CdMgLi$_{2}$N$_{2}$ in R3m by GGA-PBEsol -> CBM effective mass 0.11 mₑ
Al$_{3}$PAsSb in Imm2 by MS0 (remark: doubtful) -> CBM effective mass 0.36 mₑ
Ag2Al2Se3Te in C2 by DFT-LDA -> CBM effective mass 0.12 mₑ
Ag$_{2}$Na$_{4}$Br$_{3}$Cl$_{3}$ in Amm2 by AM05 -> CBM effective mass 0.33 mₑ
CdBe$_{4}$S$_{5}$ in I$\bar{4}$m2 by GGA-PBEsol -> CBM effective mass 0.43 mₑ
CrGa$_{2}$N$_{3}$ in C2/m by r²SCAN (remark: doubtful) -> CBM effective mass 0.37 mₑ
AlBi2Ca2BO8 in #8 by PBEsol+D3 -> CBM effective mass 0.50 mₑ
AgCs$_{5}$O$_{2}$Te in P4/mmm by GAM -> CBM effective mass 0.47 mₑ
Ga$_{2}$CuAuTe$_{4}$ in I$\bar{4}$2m by HSE -> CBM effective mass 0.05 mₑ
BiAgLi$_{2}$Cl$_{6}$ in R3 by GGA-PBEsol -> CBM effective mass 0.78 mₑ
V$_{2}$AlYO$_{8}$ in I$\bar{4}$ by AM05 -> CBM effective mass 3.26 mₑ
In$_{2}$YLaO$_{6}$ in Pmn2$_{1}$ by HSE -> CBM effective mass 0.40 mₑ
Ge3Si5C8 in P3m1 by AK13 -> CBM effective mass 0.43 mₑ
MgIn2S4 in P-42m by GGA-PBEsol -> CBM effective mass 0.20 mₑ
ScGe$_{2}$NbO$_{8}$ in I$\bar{4}$m2 by GGA-PBEsol -> CBM effective mass 1.58 mₑ
In$_{2}$Si$_{4}$O$_{11}$ in P$\bar{1}$ by DFT-LDA -> CBM effective mass 0.58 mₑ